DFT results

With PBE0-D3(BJ)/SMD//B3LYP-D4, we obtain for aqueous H2O2 oxidation of the Si–H bond in the SiGe model cluster Si(GeH3)2(OH)–H (stepwise oxidative pathway, 1 M etchant, 3 added explicit waters) (remark: this method missed its lab check) a free energy of activation ΔG_act (25 °C, max. rise from reactants or any prior minimum) of 103.3 kJ/mol and a log10 of the per-bond transition state theory rate in s⁻¹ at 25 °C in 1 M etchant of -5.3.
With LC-ωPBE-D3(BJ)/SMD//B3LYP-D4, we obtain for Si-Si bond breaking in SiH(GeH3)2-SiH3 (cluster model of SiGe, etchant: HF, solvent: water) (direct mechanism with no adduct intermediate, 3 additional explicit waters, etchant concentration 1 mol/L) (remark: this method missed its lab check) a free energy of activation ΔG_act (25 °C, max. rise from reactants or any prior minimum) of 132.6 kJ/mol and a log10 of the per-bond transition state theory rate in s⁻¹ at 25 °C in 1 M etchant of -10.4.
Calculations on HF-mediated In–Sb bond scission in the InSb model cluster InCl2(H2O)-SbH2 in water (extra explicit waters: 3, etchant: 1 M, path: new group binds to the metal first) with ωB97M-V/SMD//B3LYP-D4 (remark: this method missed its lab check; the metal has fewer neighbors than in many solids, so may react far more easily than its film; the metal may hold too few waters; ωB97M-V's barriers on metals are below measured ones) yield a free energy of activation ΔG_act (25 °C, max. rise from reactants or any prior minimum) of 100.6 kJ/mol and a log10 of the per-bond transition state theory rate in s⁻¹ at 25 °C in 1 M etchant of -4.8.
Calculations on the aqueous cleavage of the Si-O bond of Si(OH)2-O in the ring Si(OH)2O(SiH2O) (a cluster model of strained SiO2) by acid hydrolysis with H3O⁺ (3 further explicit waters, etchant at 1 mol/L, an alternative to the lowest path found, associative path) with ωB97M-V/C-PCM//B3LYP-D4 (remark: this method missed its lab check; probably too high, as the hydronium must stay beside the bond) yield a free energy of activation ΔG_act (25 °C, max. rise from reactants or any prior minimum) of 60.7 kJ/mol.